First-principles data

crystal & space group & theory & misfit strain for the best symmetry-preserving match to MgO(001) [%] & MCIA on MgO(001) (mismatch ≤ 2%) [Å²] & misfit strain for the best simple symmetry-preserving match to MgO(001) [%] & misfit strain for the best simple lattice match to MgO(001) [%] \\
\hline
Mn4Fe10AlB4 & P-4m2 & r²SCAN & 3.6 & 80 & 3.6 & 3.6 \\